Within RPBE at r²SCAN's lattice, S_N-Si_Al in w-AlN (charge 0, C1 but nearly Cs symmetry, atom: the defect's Si, with 3 N, 2 Al and 1 S as neighbours) is found to have an ω_E (stiffest axis, all other atoms clamped) of 512 cm-1.
The recoil ejection of SiF from the surface of bare α-quartz SiO2(0001) surface, its dangling bonds closed by Si–O–Si bridges, with HF added (0.7 per nm²) (23.94 eV center-of-mass recoil of SiF along the outward normal, with its Si atom 1.52 Å below the highest atom and 3 Si-O bonds to the substrate, cell area 1.44 nm², T = 0 K, one trajectory) was studied in r²SCAN molecular dynamics, where its force on the SiF group directed back towards the surface at 5.48 fs equals 10.83 eV/Å, its force on the SiF group directed back towards the surface at 11.2 fs equals 12.64 eV/Å, its force on the SiF group directed back towards the surface at 18.69 fs equals 6.73 eV/Å, its force on the SiF group directed back towards the surface at 27.58 fs equals 2.57 eV/Å, its force on the SiF group directed back towards the surface at 36.5 fs equals 2.22 eV/Å and its force on the SiF group directed back towards the surface at 48.49 fs equals 1.56 eV/Å.